Formula & Symmetry & System & Theory & Isotropic ¹⁴N hyperfine coupling a [MHz] & Axial ¹⁴N hyperfine coupling b (A∥ = a + 2b) [MHz] & Quadrupole coupling eQVzz/h of ¹⁴N [MHz] & Net spin on the atom (in its Voronoi cell) [electrons] \\
\hline
wurtzite AlN & #186 & Li substituting for Al complexed with Zn substituting for Al, charge -1, spin 1, about Cs symmetry, nucleus: N with 3 Al at 1.85 to 1.86 Å and 1 Zn at 2.04 Å, 5.19 Å from the atom with the most spin & DD-PBE0 on HSE06 geometries & 3.64 & 2.25 & 1.01 & 0.084 \\